r²SCAN on r²SCAN+rVV10 geometries run on vacuum-separated Hf₀.₅Zr₀.₅O₂ (100) slab containing 2 cation planes and constructed from the non-centrosymmetric orthorhombic structure (space group Pca2_1), polarized along c, alternating planes of hafnium and zirconium, 2 oxygen per 26 Å² of each face exchanged for 2 fluorine apiece (remark: not checked against measurements) finished: surface energy γ (mean of both faces, relative to the crystal and free HF and H2O at 0 K) = -1.24 J m⁻², total energy referenced to the monoclinic (P21/c) bulk crystal and isolated HF and H₂O at T = 0 K = -930.4 meV per cation, energy of the parent bulk crystal relative to the bulk monoclinic (P21/c) phase = 54.6 meV per cation, vacuum level offset ΔE_vac (positive polar face minus negative polar face) = 0.07 eV
ωB97M-V//ωB97X-D3(BJ) run on gas-phase dissociation Zn(NEtMe)2⁺ → Zn(NEtMe)⁺ + NEtMe (remark: not checked against measurements) finished: E_diss at 0 K = 3.04 eV
r²SCAN+rVV10 run on a-InGaZnO₄ (6.9 OH/nm²), O atom (bonded to H and C, and to Ga of the surface; donating an H bond to O) of intact adsorbed iPrOH, at a coverage of 0.86/nm² (remark: one small patch, and a learned potential made the glass; the surface is metastable, as it has a lower form) finished: length of the O–H bond = 0.99 Å, length of the O–C bond = 1.45 Å, adsorbate–substrate bond distance d(O–Ga) = 2.11 Å, H-bond distance between its own H and the accepting O atom = 1.65 Å, height along the surface normal, measured from the adsorbate-free slab's topmost heavy atom = -0.2 Å
transition-state theory on RPBE//r²SCAN+rVV10 run on Si₀.₅Ge₀.₅(100) 2×1 with a single H bonded to each dimer atom, etch step (*Ge)2Ge(OH)2 + H2O(g) + H2O(g) → (*Ge)Ge(OH)3 + *GeH + H2O(g) (H2O breaking the Ge-Ge back bond, with a second H2O as the proton's relay; once the site has reacted with 1 H2O), 1.22 nm² surface cell (remark: r2SCAN+rVV10 missed its lab check on barriers; a lower path may exist; one random arrangement of the alloy) finished: log10 of the surface reaction rate constant in s⁻¹ at 25 °C, from the adsorbed state = -24.0, log10 of the surface reaction rate constant in s⁻¹ at 250 °C, from the adsorbed state = -8.5
r2SCAN run on t-Hf₀.₅Zr₀.₅O₂:Gd (P42/nmc) with 6.25% Gd on the cation sublattice and 1.56% charge-compensating V_O on the O sublattice, epitaxially strained to the (111) plane of the polar phase at 0% biaxial strain, in its own lowest-energy orientation, single Hf₁₅Zr₁₅Gd₂O₆₃ SQS (remark: not checked against measurements; the tetragonal cell is distorted, and is tetragonal only on average) finished: direction-averaged optical permittivity = 4.84
ωB97M-V//ωB97X-D3(BJ) run on gaseous Cu(OEt), name: ethoxocopper (remark: not checked against measurements) finished: vertical ionization energy = 8.34 eV, adiabatic ionisation potential (AIP) = 8.13 eV, EA (vertical) = 0.89 eV, EA_adiab = 1.00 eV, anion vertical detachment energy = 1.10 eV
transition-state theory on rev-vdW-DF2//r²SCAN+rVV10 run on H-covered 4H-SiC(0001) with bilayer steps, apart from the reacting sites, reaction BH2* → BH* + H* (decomposition of an adsorbed fragment; the group's H moves to a surface C atom that is two bonds from its site) at two neighbouring atoms of a step's edge (C-BH2 and bare C), 2.62 nm² surface cell (remark: r2SCAN+rVV10 missed its lab check on barriers) finished: log10(k/s⁻¹) at 1100 °C = 10.4, log10(k/s⁻¹) at 1350 °C = 10.8, log10(k/s⁻¹) at 1600 °C = 11.1
ωB97X-D3(BJ) run on gaseous SiF4(NHMe2), name: (dimethylamine)tetrafluorosilicon finished: zero-point energy E_ZP = 2.989 eV
optB88-vdW//rev-vdW-DF2 run on CHC* + O* → C2* + OH* step on the (111) surface of Cu (remark: not checked against measurements) finished: energy of reaction with all species adsorbed separately = -0.01 eV
optB88-vdW on rev-vdW-DF2 geometries run on clean (101) facet of anatase-phase TiO₂, ordered monolayer of the alcohol C18H38O (R-OH → RO* + H*, R = octadecyl, H* on a surface anion) (remark: not checked against measurements; a small difference, which magnifies errors; at one density or more, protons moved, so the layer isn't quite the equation's product) finished: incremental reaction energy per added molecule (2.58 → 3.45 nm⁻², negative if exothermic) = -3.1 eV, incremental reaction energy per added molecule (3.45 → 5.17 nm⁻², negative if exothermic) = -3.2 eV
harmonic transition-state theory on optB88-vdW//rev-vdW-DF2 run on elementary step Al(CH₃)₂ClI* + TiI₃* → Ti(CH₃)I₃* + Al(CH₃)ClI* on the Al-terminated (110) surface of γ-TiAl (remark: the same calculation in rev-vdW-DF2 missed its lab check on barriers; the saddle is only one stage's, and another may be higher; the barrier may be too low, as DFT didn't follow the whole path; DFT didn't follow the whole path) finished: log10 of the forward rate constant in s⁻¹ at 200 °C, per site at unit coverages = 3.1, log10 of the forward rate constant in s⁻¹ at 300 °C, per site at unit coverages = 4.7, log10 of the forward rate constant in s⁻¹ at 400 °C, per site at unit coverages = 5.7, log10 of the reverse rate constant in s⁻¹ at 300 °C, per site at unit coverages = 3.5
RPBE//rev-vdW-DF2 run on reaction Mo((CH3)3CN)2(NH2)* → Mo((CH3)3CN)2(NH)* + H* on Mo/N-terminated β-Mo2N(001) (remark: the program warned about an electronic state) finished: activation energy from the adsorbed reactant = 1.03 eV
scalar-relativistic r²SCAN run on Rh–Rh pair (neutral atoms, isolated), lowest electronic state found, head-on collision, vs. center-of-mass energy (remark: not checked against measurements) finished: turning-point distance for a collision energy of 1 eV = 1.766 Å, turning-point distance for a collision energy of 3 eV = 1.694 Å, turning-point distance for a collision energy of 10 eV = 1.552 Å, turning-point distance for a collision energy of 30 eV = 1.369 Å, turning-point distance for a collision energy of 100 eV = 1.131 Å, turning-point distance for a collision energy of 300 eV = 0.913 Å
r²SCAN+rVV10//rev-vdW-DF2 run on deposition of TiSi₂(s) from TiF₄(g) and 4 SiH₂I₂(g), releasing 2 SiF₂(g), 4 H₂(g) and 4 I2(g) (remark: this method missed its lab check, putting depositions too far uphill) finished: reaction energy from total electronic energies = 8.20 eV, ΔG_rxn (200 °C, each gas at 1 bar) = 5.24 eV, ΔG_rxn (300 °C, each gas at 1 bar) = 4.69 eV, ΔG_rxn (400 °C, each gas at 1 bar) = 4.13 eV
RPBE ΔSCF on r²SCAN+rVV10 geometries run on bare W(110), Si atom (bonded to N and 3 C; one of 2 alike) of intact adsorbed SiMe3(NHSiMe3), coverage 0.88 per nm² (remark: not checked against measurements; at best metastable, as a reacted form is lower) finished: core-level Si 2p3/2 binding-energy shift (relative to Si bonded to N and 3 C in gaseous SiMe3(NHSiMe3), after adding the adsorbate-free surface's work function) = 0.02 eV
rev-vdW-DF2//r²SCAN+rVV10 run on bare tetragonal SrTiO3(001), TiO2-ended, etch step NF3(g) → F (on 1 Ti) + NF2 (on 1 Ti), where the NF2 is held only through its F, with no bond from its N to the surface (NF3 breaking its N-F bond), 1.21 nm² cell (remark: not checked against measurements; its electronic state is in doubt) finished: activation energy E_a, referenced to the adsorbed state = 0.24 eV, E_TS relative to the separated reactants = -0.10 eV, overall activation barrier (maximum energy increase from any state to a subsequent one) = 0.24 eV
optB86b-vdW run on two-layer H-MoTe₂ slab with parallel orientation and AbA-BcB stacking order, out-of-plane pressure of 2 GPa, stacking labeled bottom to top, anions in uppercase (remark: not checked against measurements) finished: ΔV (top vacuum − bottom vacuum) = -83.5 mV, interlayer shear frequency ω_S in the rigid-layer model = 21.6 cm^-1, rigid-layer compressional mode frequency = 33.8 cm^-1, VB1–VB2 splitting at K = 102 meV, interlayer electrostatic potential difference (top minus bottom, averaged over each layer's atoms) = -78.3 mV
LDA run on rutile-phase TiO₂ containing 1 Zn and 2 Sb in place of Ti atoms per 8 formula units, lowest-energy config. found, stress = 0, s.g. Imm2, ideal-rutile axes a ≤ b (remark: not checked against measurements) finished: a = 4.590 Å, lattice parameter b = 4.590 Å, lattice parameter c = 2.995 Å, unit-cell volume per formula unit (V/Z) = 31.56 Å^3, maximum deviation of the cell angles from 90° = 0.2 degrees
HSE06+rVV10 on r²SCAN+rVV10 geometries run on Pd single atom on free-standing 1L h-BN with a four-atom vacancy cluster (one N plus three neighbours) terminated by 6 H, one per rim atom, adsorption geometry, 74-atom sheet under periodic boundary conditions finished: HOMO level, with the atom-side vacuum level as zero = -5.40 eV, E_LUMO − E_vac (atom side) = -2.41 eV
ωB97M-V//ωB97X-D3(BJ) run on TiI₂ + O⁺ dissociation channel of the isolated, rearranged TiOI₂⁺ ion (remark: not checked against measurements; unsure, as CCSD(T) disagrees) finished: E_diss at 0 K = 10.57 eV
optB88-vdW//rev-vdW-DF2 run on the reaction Ru(CH2CHCHCH2)(CO)3* + O* → Ru(CH2CHCHCH2)(CO)2* + CO2* on Ru(0001) (remark: the same calculation in rev-vdW-DF2 missed its lab check; the saddle is only one stage's, and another may be higher; DFT didn't follow the whole path) finished: energy barrier measured from the isolated adsorbed reactants = 2.21 eV
r²SCAN+rVV10 run on a-SiO₂ (4.1 OH/nm²), reaction MoF6 → MoF5* + F* at a full inhibitor layer of ethanol (bound by EtOH + OH* → C2H5O* + H2O; 3.4 per nm²), 1.45 nm² supercell (remark: not checked against measurements; one patch of a glass that a learned potential made; the slab has a lower form) finished: apparent activation energy relative to the separated reactants = 0.26 eV, activation energy E_a referenced to the adsorbed state = 0.68 eV, reaction energy from the separated reactants to the adsorbed products = -0.09 eV
r²SCAN on HSE06 geometries run on Si (elemental silicon), Ag_Si, charge -1, spin 1, about C3v symmetry, nucleus: Si with 3 Si at 2.32 Å and 1 Ag at 2.41 Å, 2.41 Å from the atom with the most spin (remark: the ground state is unsure) finished: site spin magnetisation (Voronoi-cell integration) = 0.012 electrons
transition-state theory on r²SCAN+rVV10 run on 2×1-reconstructed Si(001), otherwise H-terminated, reaction SiHCl3(g) → SiHCl2* + Cl* (dissociative adsorption; SiHCl2 goes to the As atom and Cl to the Si atom) at the two atoms of one dimer (bare Si and bare As), 2.36 nm² surface cell (remark: this method missed its lab check on barriers) finished: log10 of the number of barrier crossings per second per free site from the gas at 1 Torr, 400 °C = -3.8, log10 of the number of barrier crossings per second per free site from the gas at 1 Torr, 600 °C = -2.5, log10 of the number of barrier crossings per second per free site from the gas at 1 Torr, 800 °C = -1.7, log10 of the number of barrier crossings per second per free site from the gas at 1 Torr, 1000 °C = -1.1, log10 of the surface reaction rate constant in s⁻¹, starting from the adsorbed state, at 400 °C = 5.1, log10 of the surface reaction rate constant in s⁻¹, starting from the adsorbed state, at 600 °C = 6.7
HSE06 run on W(110)/a-HfO₂/W(110) sandwich structure, interface number 2 (remark: one small model of the interface; this method failed its lab check) finished: conduction band offset between the metal Fermi level and the oxide, E_CBM − E_F = 1.48 eV
HISS run on N-on-O substitutional defect near the amorphous Al₂O₃/amorphous InGaZnO₄ heterointerface, 2.5 Å from interface 1 on the amorphous InGaZnO₄ side (remark: one site in one model; a metastable level in HSE06; the same calculation in HSE06 missed its lab check) finished: trap energy E_T − E_V for the 0/-1 transition, with respect to the a-InGaZnO₄ valence band = 2.34 eV
r2SCAN run on Ir (iridium) [Fm3̄m], tensile loading in the [211] direction, uniaxial stress state (remark: past the first instability in r2SCAN) finished: volume change at 7.5% tensile strain = 4.3 %, volume change at 10% tensile strain = 5.7 %, volume change at 12.5% tensile strain = 6.8 %, volume change at 15% tensile strain = 7.8 %, volume change at 17.5% tensile strain = 8.5 %
r²SCAN+rVV10//rev-vdW-DF2 run on surface reaction CH₃CCHC_ads → CH₂CCHC_ads + H_ads on NiSi(010) terminated by both Ni and Si atoms (axis convention b < a < c) (remark: the same calculation in rev-vdW-DF2 missed its lab check) finished: activation energy from the adsorbed reactant = 1.01 eV
r2SCAN run on GaN (gallium mononitride), Si_Ga–Fᵢ pair, defect charge of 0 (remark: such values missed their lab check) finished: N 1s XPS binding energy shift from the pristine host (initial-state approximation, one atom 1.8 Å away from the defect center) = 0.03 eV, N 1s core-electron binding energy shift ΔCEBE referenced to defect-free bulk (initial-state model, mean of 2 atoms at a distance of 1.9 Å from the defect centre) = -0.04 eV, N 1s XPS binding energy shift from the pristine host (initial-state approximation, one atom 2.7 Å away from the defect center) = 0.32 eV, N 1s binding energy shift from the defect-free crystal in the initial-state approximation, for one atom 3.0 Å from the defect centre (lower value of 2 site types at this distance) = -0.34 eV, initial-state ΔE_B(N 1s) w.r.t. perfect crystal (avg. of 2 atoms at r = 3.0 Å from defect center, higher-valued of 2 site types at this r) = -0.26 eV
harmonic transition-state theory on rev-vdW-DF2 run on Langmuir–Hinshelwood step Al(CH₃)₂* + MoO₂Br₂* → Al(CH₃)₂Br* + MoO₂Br* on Mo(110) (remark: this method missed its lab check on barriers; only an estimate, as no saddle converged; a reactant or product has no intact minimum) finished: log10 of the forward rate constant in s⁻¹ at 200 °C, per site at unit coverages = 8.7, log10 of the forward rate constant in s⁻¹ at 300 °C, per site at unit coverages = 9.2, log10 of the forward rate constant in s⁻¹ at 400 °C, per site at unit coverages = 9.7
ωB97M-V//r²SCAN+rVV10 run on fluorinated α-Al₂O₃(0001), θ(F) = 10.2 nm⁻², reaction Al* + 3 F* + 3 HBr(g) → Al vacancy + AlBr3(g) + 3 HF(g) at a top Al atom (originally bonded to 3 F and 3 O), for a reconstructed variant of the surface, lateral cell area 1.37 nm² (remark: r2SCAN+rVV10 missed its lab check on which materials etch; the starting site has a lower form; the surface has many rebuilt forms, and lower ones may exist) finished: energy change of the overall reaction per etched atom = 5.24 eV
r2SCAN run on amorphous multicomponent oxide with In, Ga and Zn cations in a mole ratio of 5:1:6, Zn atom (bonded to 4 O; 3.86 Å from the defect) at interstitial H (charge -1; as H on metal; nearest metals Zn at 1.7 Å, Zn at 1.7 Å, Zn at 1.8 Å, In at 2.9 Å and Zn at 3.3 Å) (remark: such values missed their lab check; a learned potential made the glass; usually not the lowest form at this charge; includes a lasting rearrangement of the glass) finished: C_Q (e²qQ/h) of ⁶⁷Zn = 27.9 MHz, EFG tensor asymmetry = 0.65